Calculated properties

formula & space group & system & method & remark & result \\
\hline
MgHfPt4Zn2 & P4/mmm & on the lattice of MgHfRh4Zn2 & DFT (r2SCAN) & - & mean density of states in a window of roughly ±0.2 eV centred on EF 0.474 states/eV per atom \\
RhY₂ & Fm3̄m, No. 225 & - & vdW-DF-C09 & - & mean density of states in a window of roughly ±0.2 eV centred on EF 0.964 states/eV per atom; Fermi velocity averaged over the Fermi surface 4.285 10⁵ m/s \\
AgLa₅ & P4/mmm, No. 123 & (110)-plane biaxial strain: +3% & hybrid DFT (HSE06) & - & mean density of states in a window of roughly ±0.2 eV centred on EF 1.407 states/eV per atom; strain energy per atom 7.274 meV per atom; mean in-plane normal stress in the tension-positive convention 1.045 GPa \\
Y2PdAg & P4/mmm & -2% biaxial strain in the (110) plane & DFT (r2SCAN) & doubtful & mean density of states in a window of roughly ±0.2 eV centred on EF 0.717 states/eV per atom; Fermi velocity averaged over the Fermi surface 5.196 10⁵ m/s \\
VCsTe₃ & C222₁, No. 20 & - & rev-vdW-DF2 & - & mean density of states in a window of roughly ±0.2 eV centred on EF 0.318 states/eV per atom \\
MnBeGeSiAs4 & I-4 & - & DFT (PBEsol) & - & mean density of states in a window of roughly ±0.2 eV centred on EF 0.174 states/eV per atom; spin polarisation near the Fermi level -3.70 %; maximum spin magnetic moment on a single atom 3.862 μB \\
MoHfS₄ & R3m, No. 160 & - & MS0 & - & mean density of states in a window of roughly ±0.2 eV centred on EF 0.198 states/eV per atom \\
Co₂TaP₂ & P3̄m1, No. 164 & - & rSCAN & - & mean density of states in a window of roughly ±0.2 eV centred on EF 0.510 states/eV per atom \\
NiRu₂Mo & P6̄m2, No. 187 & under 6 GPa pressure & hybrid DFT (HSE06) & - & mean density of states in a window of roughly ±0.2 eV centred on EF 0.907 states/eV per atom; Fermi velocity averaged over the Fermi surface 3.899 10⁵ m/s \\
Ti₃WC₄ & P6̄m2, No. 187 & - & r²SCAN+D3(BJ)-ATM & - & mean density of states in a window of roughly ±0.2 eV centred on EF 0.797 states/eV per atom \\
Ge₃Pb₆C & R3m, No. 160 & - & DFT (PBEsol) & - & mean density of states in a window of roughly ±0.2 eV centred on EF 0.253 states/eV per atom \\
NiB & Cmcm & +4.5% shear strain between [010] and [100] & DFT (r2SCAN) & - & mean density of states in a window of roughly ±0.2 eV centred on EF 0.272 states/eV per atom; Fermi velocity averaged over the Fermi surface 4.835 10⁵ m/s; strain energy per atom 6.873 meV per atom; shear stress 6.205 GPa \\
NiTaTi₂ & P4/mmm, No. 123 & - & rVV10 & - & mean density of states in a window of roughly ±0.2 eV centred on EF 0.977 states/eV per atom; Fermi velocity averaged over the Fermi surface 2.732 10⁵ m/s \\
Zn₂NbTi & P4/mmm, No. 123 & -1% [100] uniaxial strain & WC & - & mean density of states in a window of roughly ±0.2 eV centred on EF 0.697 states/eV per atom; Fermi velocity averaged over the Fermi surface 3.771 10⁵ m/s \\
PtNO2F6 & Cmmm & - & vdW-DF2 & - & mean density of states in a window of roughly ±0.2 eV centred on EF 0.706 states/eV per atom; spin polarisation near the Fermi level -74.81 %; maximum spin magnetic moment on a single atom 0.452 μB \\
Mo₂Nb₃TaC₃ & P3m1, No. 156 & - & DFT (LDA) & - & mean density of states in a window of roughly ±0.2 eV centred on EF 0.413 states/eV per atom \\